Calculations on H2O adsorbed on bare TaC(100) (coverage 0.78 per nm², intact) with vdW-DF2 yield a shortest O_ads–Ta_surf bond distance of 2.43 angstrom.
With RPBE, we obtain for atomic O adsorbed on bare cubic TaN(100), distorted (adsorbate loading of 0.65 per nm²) (remark: distant slab atoms move, so it may depend on the cell's size; the thin slab distorts; the surface is metastable, as it has a lower form; a bond of the surface opens) a shortest O_ads–Ta_surf bond distance of 1.96 angstrom.